Simulation summary

* orthorhombic PrAsS (Pnma, no. 62): r2SCAN+rVV10 volume 23 Å³ per atom
* tetragonal HgAl2SnS6 (P-4, no. 81): r2SCAN+rVV10 heat of formation -0.8 eV/atom